1. GaSb (#216), under a constant hydrostatic tension of 2 GPa, in tension along [111], other stresses relaxed, stress and strain counted from the hydrostatic state: r2SCAN lateral strain normal to both the tensile axis and [1-10] at 1% elongation -0.1 %, lateral strain normal to both the tensile axis and [1-10] at 2.5% elongation -0.3 %, lateral strain normal to both the tensile axis and [1-10] at 5% elongation -0.6 %, lateral strain normal to both the tensile axis and [1-10] at 7.5% elongation -0.7 %, lateral strain normal to both the tensile axis and [1-10] at 10% elongation -0.9 %, lateral strain normal to both the tensile axis and [1-10] at 12.5% elongation -0.9 %
2. 4H-SiC (#186), defect pair of a titanium substitutional on silicon and a vacant carbon site, in its lowest form at each charge: HSE06 (remark: not checked against measurements) ΔE^f (q = +1, EF = Ev, hydrostatic, ΔV/V0 = -1.5%) 13 meV, ΔE^f (q = +1, EF = Ev, hydrostatic, ΔV/V0 = +1.5%) -23 meV, formation enthalpy change of the defect in charge state +1 with -2% equibiaxial strain in the (001) plane, Fermi energy at the valence-band edge 51 meV, formation enthalpy change of the defect in charge state +1 with +2% equibiaxial strain in the (001) plane, Fermi energy at the valence-band edge -35 meV, ΔE_form (-1% strain, uniaxial stress ∥ [100], q = +1, EF at VBM, most stable orientation) 12 meV, ΔE_form (+1% strain, uniaxial stress ∥ [100], q = +1, EF at VBM, most stable orientation) -5 meV